Calculated properties

[r2SCAN] amorphous indium gallium zinc oxide with an atomic ratio of In:Ga:Zn = 5:1:3, O atom (bonded to 2 In, 1 Ga and 1 Zn; 3.07 Å from the defect) at an O vacancy with one H 2.5 Å away (charge -1; as H on metal; the missing O was bonded to 2 In, 1 Ga and 1 Zn; the metals nearest to the vacant site are In at 1.8 Å, In at 1.9 Å, In at 2.7 Å, In at 3.3 Å and Ga at 3.6 Å) (remark: such values missed their lab check; a learned potential made the glass; it may ionize in a larger cell; metals trap two of the electrons, and in HSE06 such forms are almost never as stable as charge +1): quadrupole coupling C_Q of ¹⁷O = -3.50 MHz, field-gradient asymmetry η = 0.56
[r2SCAN] amorphous indium gallium zinc oxide with an atomic ratio of In:Ga:Zn = 2:1:1, O atom (neighbours Ga at 1.91 Å (which has 5 O), Ga at 2.02 Å (4 O), In at 2.12 Å (6 O), In at 2.43 Å (7 O); 2.51 Å from the defect) at an O vacancy with one H 2.1 Å away (charge -1; as H on metal; the missing O was bonded to 2 Ga and 1 Zn; the metals nearest to the vacant site are Ga at 1.6 Å, Zn at 1.9 Å, Ga at 1.9 Å, Ga at 2.7 Å and Zn at 3.4 Å) (remark: such values missed their lab check; a learned potential made the glass; it may ionize in a larger cell; metals trap two of the electrons, and in HSE06 such forms are almost never as stable as charge +1): quadrupole coupling C_Q of ¹⁷O = 3.10 MHz, field-gradient asymmetry η = 0.61
[LAK on r2SCAN geometries] amorphous oxide of In and Ga in the atomic ratio 3:1, O atom (bonded to 3 In and 1 Ga at 1.83 to 2.55 Å), defect-free, quenched sample 7 (remark: such values missed their lab check; a learned potential made the glass): quadrupole coupling C_Q of ¹⁷O = 2.61 MHz
[HSE06 on r2SCAN geometries] amorphous oxide of In and Ga in the atomic ratio 1:5, O atom (bonded to 2 In and 1 Ga; 3.23 Å from the defect) at interstitial H (charge +1; as a hydroxyl; nearest metals Ga at 2.3 Å, Ga at 2.6 Å, Ga at 2.8 Å, Ga at 2.8 Å and Ga at 2.8 Å) (remark: such values missed their lab check; a learned potential made the glass; the sign means little, as η is near 1): quadrupole coupling C_Q of ¹⁷O = 4.72 MHz
[HSE06 on r2SCAN geometries] amorphous indium gallium zinc oxide with an atomic ratio of In:Ga:Zn = 10:1:1, O atom (bonded to 3 In and 1 Zn; 3.32 Å from the defect) at an O vacancy holding two H (charge +2; as one H on metal and a hydroxyl; the missing O was bonded to 2 Ga and 1 Zn; nearest metals Ga at 1.8 Å, Zn at 1.9 Å, Ga at 2.8 Å, Ga at 3.2 Å and In at 3.5 Å) (remark: such values missed their lab check; a learned potential made the glass): quadrupole coupling C_Q of ¹⁷O = 2.72 MHz
[HSE06 on r2SCAN geometries] amorphous In-Zn oxide (In:Zn = 2:1), O atom (bonded to 3 In and 1 Zn; 3.25 Å from the defect) at interstitial H (charge +1; as a hydroxyl; nearest metals Zn at 2.4 Å, Zn at 2.5 Å, In at 2.6 Å, Zn at 2.6 Å and Zn at 3.0 Å) (remark: such values missed their lab check; a learned potential made the glass): quadrupole coupling C_Q of ¹⁷O = 1.67 MHz
[r2SCAN] amorphous In-Zn oxide (In:Zn = 5:1), O atom (bonded to 3 In; 3.00 Å from the defect) at an O vacancy (charge +2; the missing O was bonded to 4 In; nearest metals In at 2.4 Å, In at 2.4 Å, In at 2.5 Å, In at 2.6 Å and Zn at 3.7 Å) (remark: such values missed their lab check; a learned potential made the glass): quadrupole coupling C_Q of ¹⁷O = 5.19 MHz, field-gradient asymmetry η = 0.40
[r2SCAN] amorphous oxide of Ga and Zn in the atomic ratio 1:1, O atom (bonded to 3 Ga; 2.94 Å from the defect) at interstitial H (charge -1; as a hydroxyl; nearest metals Zn at 2.2 Å, Zn at 2.4 Å, Ga at 2.5 Å, Ga at 3.0 Å and Ga at 3.0 Å) (remark: such values missed their lab check; a learned potential made the glass; metals trap two of the electrons; includes a lasting rearrangement of the glass): quadrupole coupling C_Q of ¹⁷O = 6.17 MHz, field-gradient asymmetry η = 0.26
[HSE06 on r2SCAN geometries] amorphous In2O3, O atom (bonded to 4 In; 2.87 Å from the defect) at an O vacancy (charge +2; the missing O was bonded to 4 In; nearest metals In at 2.1 Å, In at 2.3 Å, In at 2.6 Å, In at 2.7 Å and In at 3.3 Å) (remark: such values missed their lab check; a learned potential made the glass): quadrupole coupling C_Q of ¹⁷O = 2.79 MHz
[r2SCAN] amorphous oxide of Ga and Zn in the atomic ratio 2:1, O atom (bonded to 2 Ga and 1 Zn; 2.64 Å from the defect) at interstitial H (charge -1; as a hydroxyl; nearest metals Ga at 2.4 Å, Ga at 2.4 Å, Ga at 2.6 Å, Ga at 2.9 Å and Ga at 3.0 Å) (remark: such values missed their lab check; a learned potential made the glass; metals trap two of the electrons; includes a lasting rearrangement of the glass): quadrupole coupling C_Q of ¹⁷O = 4.68 MHz, field-gradient asymmetry η = 0.34
[HSE06 on r2SCAN geometries] amorphous In-Ga-Zn oxide (In:Ga:Zn = 2:1:2), O atom (bonded to 2 Ga and 2 Zn; 3.55 Å from the defect) at an O vacancy holding one H (charge -1; as H on metal; the missing O was bonded to 1 In, 1 Ga and 1 Zn; nearest metals Ga at 1.8 Å, Zn at 1.9 Å, Zn at 2.5 Å, In at 2.7 Å and Ga at 3.6 Å) (remark: such values missed their lab check; a learned potential made the glass; it may ionize in a larger cell; metals trap two of the electrons, and in HSE06 such forms are almost never as stable as charge +1; the sign means little, as η is near 1): quadrupole coupling C_Q of ¹⁷O = -2.53 MHz
[LAK on r2SCAN geometries] amorphous Ga-Zn oxide (Ga:Zn = 1:2), O atom (bonded to 1 Ga and 2 Zn; 3.85 Å from the defect) at an O vacancy (charge +2; the missing O was bonded to 3 Zn; nearest metals Zn at 2.1 Å, Zn at 2.7 Å, Zn at 2.7 Å, Ga at 3.2 Å and Zn at 3.3 Å) (remark: such values missed their lab check; a learned potential made the glass; includes a lasting rearrangement of the glass): quadrupole coupling C_Q of ¹⁷O = 3.29 MHz
[r2SCAN] amorphous In-Ga-Zn oxide (In:Ga:Zn = 3:1:1), O atom (bonded to 2 In and 1 Ga; to 1 In and 1 Ga without the defect; 3.63 Å from the defect) at an O vacancy (charge 0; the missing O was bonded to 4 In; nearest metals In at 1.8 Å, In at 1.9 Å, In at 2.3 Å, In at 2.8 Å and Zn at 3.8 Å) (remark: such values missed their lab check; a learned potential made the glass; the structure isn't a minimum in HSE06; includes a lasting rearrangement of the glass): quadrupole coupling C_Q of ¹⁷O = 5.04 MHz, field-gradient asymmetry η = 0.23
[LAK on r2SCAN geometries] amorphous oxide of In and Ga in the atomic ratio 1:2, O atom (of a hydroxyl; neighbours In at 2.22 Å (which has 6 O), In at 2.24 Å (7 O), In at 2.35 Å (6 O); H at 0.984 Å; 0.98 Å from the defect) at interstitial H (charge +1; as a hydroxyl; nearest metals Ga at 2.4 Å, In at 2.6 Å, In at 2.7 Å, In at 2.9 Å and Ga at 3.1 Å) (remark: such values missed their lab check; a learned potential made the glass): quadrupole coupling C_Q of ¹⁷O = -5.67 MHz, field-gradient asymmetry η = 0.49
[LAK on r2SCAN geometries] amorphous oxide of In and Zn in the atomic ratio 1:5, O atom (bonded to 1 In and 3 Zn; 2.40 Å from the defect) at interstitial H (charge -1; as H on metal; nearest metals Zn at 1.6 Å, Zn at 1.8 Å, Zn at 2.2 Å, Zn at 3.3 Å and Zn at 3.3 Å) (remark: such values missed their lab check; a learned potential made the glass; usually not the lowest form at this charge; includes a lasting rearrangement of the glass): quadrupole coupling C_Q of ¹⁷O = 2.34 MHz
[LAK on r2SCAN geometries] amorphous In-Ga oxide (In:Ga = 2:1), O atom (bonded to 3 In and 1 Ga; 3.00 Å from the defect) at an O vacancy holding two H (charge +2; as one H on metal and a hydroxyl; the missing O was bonded to 2 In and 1 Ga; nearest metals Ga at 1.9 Å, In at 2.2 Å, In at 2.2 Å, In at 3.4 Å and In at 3.7 Å) (remark: such values missed their lab check; a learned potential made the glass): quadrupole coupling C_Q of ¹⁷O = -3.04 MHz